orthorhombic LaCoRhPt3 in Imma, no. 74; r²SCAN+rVV10 (remark: not the ground state); volume 18 Å³/atom
trigonal PbSn2Se2Te in P3m1, no. 156; PBEsol; volume 29 Å³/atom
Al2SeSCl2 in Pm; r²SCAN+D4; electron effective mass 0.40 m_e
monoclinic Mg2Ta3O8 in C2/m, no. 12, lattice parameters set to Mg2V3O8 values; vdW-DF2 (remark: doubtful: a missing or small moment may come from starting with too little spin, or none); density of states within about 0.4 eV of the Fermi level 0.257 states/eV per atom